crystal, symmetry, functional, lowest zone-center optical phonon frequency (negative if imaginary) [cm^-1]
CoPt7, Fm-3m, EAM (force field), 70.05
ZrPt4Se8Te2, P3m1, r2SCAN+D3(BJ), 16.81